DFT-r2SCAN run on Sr2AgCuS2F2 (space group P-4m2) finished: formation energy per atom = -2.27 eV per atom
PET-MAD-S 1.6 (machine-learned potential) run on SnCdPb2Te4 (space group #65) (remark: without LO-TO splitting) finished: highest-frequency Γ mode without LO–TO splitting = 120 cm-1
DFT-PBEsol run on Ni3YB2 (space group #191), on the lattice of YRh3B2 finished: total magnetic moment per atom = 0.00 μB per atom
DFT-PBEsol run on HfSrO3 (space group #99) finished: energy relative to the Pm-3m phase = -0.21 meV per atom